First-principles data

calcium monoaluminate (CaAl2O4) [P21/m, #11], calcium-site gallium (Ga_Ca), 1 in 4 by LDA => M_tot per cell 0.998 μ_B, largest single-site spin moment (m_max) 0.444 μ_B
V4ZnC2S [P-6m2, #187], neutral vacancy on the zinc sublattice (v_Zn), 32-atom cell by r2SCAN+rVV10 => electronic density of states near the Fermi level (within about 0.4 eV) 0.632 states/eV per atom
Fe6BSiGe [P-6, #174] by SevenNet-0 (machine-learned potential) => polycrystalline shear modulus in the Voigt-Reuss-Hill approximation 61.39 GPa, E_Hill 164.4 GPa, highest zone-center phonon frequency of the computed cell 549.4 cm⁻¹, VRH Poisson's ratio 0.339, longitudinal wave velocity of the polycrystalline aggregate 5.773 km/s, isotropic aggregate VS 2.849 km/s
Hf2VCN2 [P3m1], (11-20) surface, 9.4 Å film by HSE06 (remark: doubtful: it includes the strain energy of another functional's geometry) => specific surface energy 2.80 J/m²